Calculated properties

With AM05, we obtain for orthorhombic Ba₂MgS₂Br₂ (space group Fmmm, orthorhombic) a calculated VBM–CBM gap of 2.40 eV.